- tetragonal CdIn (P4/mmm): r²SCAN ΔH<sub>f</sub> 0.03 eV atom⁻¹
- trigonal K<sub>6</sub>HCl<sub>3</sub> (P3m1): r²SCAN, from the optical spectrum intraband plasma energy ħω_p 2.11 eV
- monoclinic Rb<sub>2</sub>K(TeO<sub>3</sub>)F (Cm): r²SCAN net spin moment 0.00 μB/atom
- LuAgTe2 (R-3m): r²SCAN, of the electrons alone, at long wavelengths Δn 0.137, refractive index n 3.154